## HfO2 (hafnium oxide) (Pca2_1, No. 29), Al-F pair (AlHf–FO), charge +1, spin 1/2, on the O site with 3 Hf at a mean 2.10 Å, about C1 symmetry, nucleus: O with 1 Al at 1.89 Å and 2 Hf at 2.30 to 2.55 Å, with the most spin
r²SCAN on HSE06 geometries results
remark: a lower, rearranged state exists; the electron may be partly the host's own
nuclear quadrupole coupling constant of ¹⁷O: -9.57 MHz
net spin within the atom's Voronoi cell: 0.626 electrons